* antipolar orthorhombic (Pbca) Hf0.5Zr0.5O2 with Sr on 6.25% of the cation sites and compensating vacancies on 3.12% of the O sites, stress-free, one quasi-random Hf15Zr15Sr2O62 cell: r2SCAN+rVV10 (remark: not checked against measurements) relative energy with respect to the ferroelectric Pca2_1 phase -22.9 meV per formula unit
* the reaction SiCl(CH3)3* → Si(CH3)3* + Cl* on Mo(110): r2SCAN+rVV10//rev-vdW-DF2 (remark: the same calculation in rev-vdW-DF2 missed its lab check) E$_{TS}$ − E$_{IS}$, with the adsorbed reactant as initial state 0.39 eV, transition-state energy referenced to the vapor-phase reactant -0.41 eV
* gaseous CHFI2, name: fluorodiiodomethane: B2GP-PLYP-D3(BJ)//ωB97X-D3(BJ) vertical ionization energy 9.36 eV
* alpha-quartz O$_2$Si, point defect Os$_{\mathrm{Si}}$, M$_{tot}$ = 3 μ_B at q = -1, M$_{tot}$ = 2 μ_B at q = -2, metastable state at q = -1: HSE06 ΔQ in the one-dimensional configuration coordinate diagram (-1/-2) 5.77 amu^½ Å, maximum atomic displacement between charge states -1 and -2 0.48 Å
* gas-phase reaction Ta(SiMe3)Cl4 → TaCl4 + SiMe3: a collision-limit estimate on ωB97M-V//PBE0-D3(BJ) (remark: not checked against measurements) upper-limit estimate of log10(k$_∞$ / s⁻¹) at T = 200 °C -2.6, upper-limit estimate of log10(k$_∞$ / s⁻¹) at T = 300 °C 1.2, upper-limit estimate of log10(k$_∞$ / s⁻¹) at T = 400 °C 3.8
* reaction Cu(vtms)* → Cu* + vtms* on Al-terminated θ-CuAl2(001), vtms: vinyltrimethylsilane, SiC5H12: rev-vdW-DF2 (remark: the saddle has no imaginary mode on a rigid slab; the surface itself rearranges) transition-state Cu–C bond length for the bond being broken 2.76 Å, net Bader charge on the adsorbate in the activated complex -2.36 e, ZPE correction to the forward barrier -0.04 eV
* adsorbed Ni(CH$_2$CHCH$_2$)$_2$ on Ni(111): rev-vdW-DF2 (remark: this method missed its lab check on binding energies) adsorption free energy in the harmonic approximation at 200 °C and 10 Pa -0.79 eV, adsorption free energy in the harmonic approximation at 300 °C and 10 Pa -0.51 eV, adsorption free energy in the harmonic approximation at 400 °C and 10 Pa -0.23 eV
* elementary step *CuF → *Cu + *F on Cu(111): RPBE//rev-vdW-DF2 E$_{TS}$ − E$_{IS}$, with the adsorbed reactant as initial state 0.23 eV, transition-state energy referenced to the vapor-phase reactant -1.55 eV
* gas-phase reaction SnCl$_4$ + CH$_3$OH → Sn(CH$_3$O)Cl$_3$ + HCl: ωB97X-D3(BJ) new Sn–O bond length in the first product 1.92 Å, Mayer bond order (MBO) of the newly formed Sn–O bond in the first product 0.96, Hirshfeld atomic charge of tin in product 1 0.62 e, newly formed H–Cl bond distance in product 2 1.28 Å, Mayer bond order of the second product's new hydrogen–chlorine bond 0.99
* FeSi-type RuSi (space group #198), point defect S$_{\mathrm{Si}}$, Δμ$_i$ = 0 for all elements, relative to the elemental phases: HSE06 (remark: an unsure finite-size correction; not checked against measurements) formation energy for E$_F$ in the middle of the band gap 2.41 eV, q minimizing the formation energy E$_f$(q) at E$_F$ = E$_g$/2 above the VBM 2 e, formation energy at the VBM for charge state +2 1.66 eV, formation energy at the VBM for charge state +1 2.05 eV
* CO$_2$ on the fully Si–OH terminated 4H-SiC(0001) surface, molecular adsorbate, areal density 1.02 nm⁻²: rev-vdW-DF2//r2SCAN+rVV10 (remark: not checked against measurements; an idealized termination) adsorption energy E$_{ads}$ (negative = exothermic) -0.18 eV
* gas-phase dissociative ionization e⁻ + Me2S → CH3SCH2⁺ + H + 2 e⁻, parent molecule: dimethyl sulfide: CCSD(T)//ωB97X-D3(BJ) (remark: not checked against measurements) 0 K thermochemical threshold energy 10.93 eV
* amorphous SiOCN with 11% H (modelled as Si40O40N18C10H14), one CO2 molecule, at one cell's bottleneck, in a ring of 10 Si, 3 C and 7 O atoms, centred 1.48 Å from the nearest atom of the undisturbed glass, closest contact O to H 2.06 Å: r2SCAN on r2SCAN+rVV10 geometries (remark: not checked against measurements; the glass is a bond-switching model; for the intact gas, which may also react with the glass) percolation barrier for permeation through the glass, measured from the free gas 0.97 eV, diffusion barrier (highest point on the lowest-barrier path through the glass, relative to the lowest-energy site) 1.21 eV
* amorphous InGaZnO$_4$ generated with a cooling rate of 3 K/ps, O vacancy (charge +1): HSE06 on r2SCAN geometries (remark: not checked against measurements; a learned potential made the glass; such forms are almost never the stable ones; some sites may ionize in a larger cell) average overall EPR linewidth (standard deviation) from In, Ga and H hyperfine interactions for 30 sites 192.0 mT, square root of the second central moment of the full In, Ga and H EPR hyperfine pattern, minimum over 30 sites 45.3 mT, largest overall EPR linewidth (standard deviation) from In, Ga and H hyperfine interactions across 30 sites 670.0 mT, 1σ variation in the total rms hyperfine broadening of the ESR spectrum by In, Ga and H nuclei over 30 sites 172.4 mT
* MgO(100) (initially clean) + 8.5 HBr(ads) per nm², removal of one surface atom as MgBr2(g), in-plane supercell area: 1.41 nm2: r2SCAN+rVV10 (remark: not checked against measurements; a rebuilt layer, which a real surface needn't reach; an upper bound) removal energy of the most easily removed site found, with surface species providing any ligands 3.57 eV
* amorphous indium gallium oxide (1:2 In:Ga) with one O replaced by N, fourfold oxygen site, bonds before substitution 1.93, 1.95 and 1.97 Å to Ga and 2.15 Å to In, ε$_F$ at the CBM, ½N$_2$ and ½O$_2$ as references: HISS (remark: a learned potential made the glass; not checked against measurements, and a related check on crystals missed; one site in one model; may include the glass's own relaxation; includes a lasting rearrangement of the glass) energy of formation for charge state +1 6.25 eV
* gaseous Pd(CO)4: PBE0-D3(BJ) Pd-L bond length (L bound through C) 2.001 Å, intrinsic atomic orbital partial charge on the central palladium 0.60 e, q$_{Bader}$(Pd), central atom 0.32 e
* Cl substituting for Mo at the coincidence interface of tetragonal MoSi2(110) with bcc Ta(110), one solute atom per 1.06 nm², matched at 3:7 surface cells, rotated by 24.7°, Ta strained by 1.4% and -3.1%: r2SCAN (remark: not checked against measurements; an idealized interface, with no sites tried inside the Ta; a lower, rearranged form isn't counted; the conductor would break within itself first) free-surface segregation energy from a substitutional site in bulk MoSi2 (negative if bound) (solute on the Ta fracture surface) -8.47 eV
* polar orthorhombic (Pca21) ZrO2 with N on 1.56% of the anion sites and F on 1.56% of the anion sites, stress-free, Zr32O62NF cell, single domain, axis 1 the long one and 3 along the polarization as counted from fluorite: LDA (remark: not checked against measurements) piezoelectric strain coefficient d$_{33}$ -3.0 pm/V, piezoelectric strain coefficient d$_{31}$ -0.7 pm/V, piezoelectric strain coefficient d$_{32}$ -2.8 pm/V, piezoelectric strain coefficient d$_{15}$ -2.0 pm/V, piezoelectric strain coefficient d$_{24}$ 8.7 pm/V, d$_{33,f}$ with in-plane substrate clamping, along c -4.23 pm/V
* the gas-phase reaction CF2CCHC(CF2)OH → CF2CCCCF2 + H2O: transition-state theory on ωB97M-V//PBE0-D3(BJ) with Lindemann falloff (remark: this method missed its lab check on main-group rates) log10 k(T, p) in s⁻¹ for T = 300 °C, p = 100 Pa, bath gas N$_2$ -17.2
* clean β-Si$_3$N$_4$(0001) surface, etch step NF3(g) → 3 F (each on 1 Si) + N (on 1 N), with the surface's Si-N parted (NF3 breaking its N-F bond), lateral cell size: 1.50 nm²: r2SCAN+rVV10 (remark: not checked against measurements; no saddle was found; the barrier from the intact adsorbed state is unknown; the surface is metastable, as it has a lower form) activation energy relative to the start of the reaction path 0.00 eV
* wurtzite GaN, point defect Pb$_{\mathrm{Ga}}$, lowest-energy configuration for each charge state: r2SCAN (remark: not checked against measurements) defect relaxation volume for q = 0 14.0 Å3, strain derivative of the formation energy in charge state 0 under tensile biaxial strain in the (001) plane -249 meV/%, strain derivative of the defect formation energy under uniaxial tension along [100], charge state 0 -84 meV/%
* FeF$_2$(CO)$_2$⁻ + CO⁺ ion-pair channel of gas-phase FeF$_2$(CO)$_3$ under electron impact: ωB97M-V//ωB97X-D3(BJ) (remark: not checked against measurements; a ground state's spin is unsure; spin-contaminated) 0 K thermochemical threshold energy 12.80 eV
* single N atom on clean rutile-phase TiO$_2$(110), areal density of adsorbates: 0.87 nm⁻²: r2SCAN+rVV10 (remark: at best metastable, as a reacted form is lower in r2SCAN+rVV10) shortest interfacial N-Ti bond, adsorbate N to substrate Ti 2.10 Å, shortest interfacial N-O bond, adsorbate N to substrate O 1.38 Å